DFT results

Task: estimate the r2SCAN+rVV10 result for Cs2O (Fd-3m).
Answer: magnetization M 0.00 μB/atom

Task: estimate the r2SCAN+rVV10 result for BrCl2La2 (C2/m).
Answer: formation energy -2.13 eV/atom

Q: What does r2SCAN+rVV10 give for F5GaK2 (I4mm)?
A: The magnetization M is 0.00 μB/atom.

Q: What does r²SCAN give for AgF4K2 (I4/mmm)?
A: The crystallographic density Dx is 3.56 g cm⁻³, the energy relative to competing phases is 196 meV atom⁻¹, the cohesive energy per atom is 3.27 eV/atom and the density of states at the Fermi level is 0.41 per eV per atom.

Task: estimate the r2SCAN+rVV10 result for Br3RbTl (P2_1/c).
Answer: crystallographic density Dx 4.88 g cm⁻³, energy relative to competing phases 12 meV atom⁻¹ and cohesive energy per atom 2.77 eV/atom

Task: estimate the r2SCAN+rVV10 result for Sr2Mn2SbAs3 (Imm2).
Answer: highest magnetic moment on any atom 3.93 μB, magnetization 0.00 T and energy by which FM order is favored over the best competing order -450 meV per magnetic atom

Task: estimate the HSEsol result for Br6FrSnTl (F-43m).
Answer: magnetization M 0.00 μB/atom

Q: What does r²SCAN give for CuO5PZn (C2/m)?
A: The crystallographic density Dx is 4.27 g cm⁻³ and the cohesive energy per atom is 4.51 eV/atom.

Q: What does r²SCAN give for GdTe3Tl4 (I4/mcm)?
A: The volume is 32.1 Å³/atom.

Q: What does r2SCAN+U give for Cs5Co2F12 (P2/m)?
A: The crystallographic density Dx is 4.36 g cm⁻³.

Task: estimate the r2SCAN+U result for H2MnO10P2Tl2 (P2_1/c).
Answer: calculated smallest valence-to-conduction band separation at the same k-point 0.94 eV

Task: estimate the GGA-PBE result for MnP-type FeP.
Answer: crystallographic density Dx 6.35 g cm⁻³, energy relative to competing phases -106 meV atom⁻¹, cohesive energy per atom 4.83 eV/atom and density of states at the Fermi level 0.20 per eV per atom
In experiments on it, the density is 6.07 g/cm³ (MnP type, 298 K).